Calculated properties

Calculations on triclinic TiGaYS5 (P-1, no. 2) (no spin) with r2SCAN+rVV10 yield a volume per atom of 21.4 Å³ per atom.
With r2SCAN+U+rVV10, we obtain for trigonal NbSnCoO6 (P321, no. 150) a volume per atom of 10.6 Å³ per atom.
With r2SCAN meta-GGA, we obtain for cubic Pd5Ni3 (Im-3m, no. 229) a volume per atom of 13.5 Å³ per atom.
Calculations on CoNi2P (I-4) with r2SCAN+rVV10 yield a volume per atom of 10.4 Å³ per atom.
Calculations on tetragonal Cu3Nd2Ca2O8 (I4/mmm, no. 139) with r2SCANh yield a volume per atom of 12.2 Å³ per atom.
With r2SCAN meta-GGA, we obtain for rhombohedral Ca3CSe (R3c, no. 161) a volume per atom of 24.4 Å³ per atom.
With r2SCAN meta-GGA, we obtain for VPt2Al3 (P-3m1) a volume per atom of 15.5 Å³ per atom.
With r2SCAN meta-GGA, we obtain for orthorhombic Y2Ge (Pnnm, no. 58) a volume per atom of 27.1 Å³ per atom.
With r2SCAN meta-GGA, we obtain for Sb2N2S3F12 (C2) a volume per atom of 15.7 Å³ per atom.
With r2SCAN meta-GGA, we obtain for hexagonal Cm6NiSbAs (P-6, no. 174) a volume per atom of 26.9 Å³ per atom.
Calculations on monoclinic InGe3N5 (P2_1, no. 4) with r2SCAN meta-GGA yield a volume per atom of 13.2 Å³ per atom.
Calculations on Sr2ZrSe4 (Cmmm) with r2SCAN meta-GGA yield a volume per atom of 32.2 Å³ per atom.
With r2SCAN+rVV10, we obtain for orthorhombic GeBPO5 (P2_12_12_1, no. 19) (no spin) a volume per atom of 13.6 Å³ per atom.
With r2SCAN meta-GGA, we obtain for tetragonal GaFeMn2 (P4/mmm, no. 123) a volume per atom of 13.3 Å³ per atom.
Calculations on monoclinic MnLaBaF7 (P2_1/c, no. 14) with r2SCAN+U yield a volume per atom of 14.8 Å³ per atom.
Calculations on monoclinic TaHfCuTe5 (P2_1/m, no. 11) with r2SCAN+rVV10 yield a volume per atom of 28.8 Å³ per atom.
Calculations on CrBe4H4 (I4/mmm) with DFT (PBEsol) yield a volume per atom of 7.4 Å³ per atom.
Calculations on triclinic YSi5 (P-1, no. 2) with r2SCAN meta-GGA yield a volume per atom of 20.6 Å³ per atom.
Calculations on triclinic Mg3Li5GeN5 (P1, no. 1) with r2SCAN meta-GGA yield a volume per atom of 10.2 Å³ per atom.
With r2SCAN meta-GGA, we obtain for rhombohedral Ni3Ce5Sr (R-3m, no. 166) a volume per atom of 24.4 Å³ per atom.
Calculations on CoGa2O5 (P-1) with r2SCAN+U yield a volume per atom of 10.6 Å³ per atom.
With r2SCAN meta-GGA, we obtain for Cs2KCoH6 (Fm-3m) a volume per atom of 16.2 Å³ per atom.
With r2SCAN+rVV10, we obtain for tetragonal CoTe (P4/nmm, no. 129) a volume per atom of 22.0 Å³ per atom.
With r2SCAN+rVV10, we obtain for tetragonal AlSbO3 (P4/nmm, no. 129) a volume per atom of 12.0 Å³ per atom.
Calculations on InMo2N3 (P63/mmc) with r2SCAN meta-GGA yield a volume per atom of 11.8 Å³ per atom.
Calculations on triclinic Au2SbO3 (P-1, no. 2) with r2SCAN+rVV10 yield a volume per atom of 13.4 Å³ per atom.
With r2SCAN meta-GGA, we obtain for triclinic CuSiO (P1, no. 1) a volume per atom of 13.9 Å³ per atom.
Calculations on tetragonal Mn4W3Ti (P-4m2, no. 115) with r2SCAN meta-GGA yield a volume per atom of 14.7 Å³ per atom.
Calculations on cubic Hf3Sb (Pm-3n, no. 223) with r2SCAN meta-GGA yield a volume per atom of 21.4 Å³ per atom.
With r2SCAN+U, we obtain for tetragonal RuAl2O6 (P4_2/mnm, no. 136) a volume per atom of 9.5 Å³ per atom.
With HSE06 hybrid DFT, we obtain for triclinic ordered Na0.5Li0.5LuN4O12 (P1, no. 1) a volume per atom of 16.8 Å³ per atom.
Calculations on tetragonal Cr4Nb2C3 (P4/mmm, no. 123) (no spin) with r2SCAN meta-GGA yield a volume per atom of 10.9 Å³ per atom.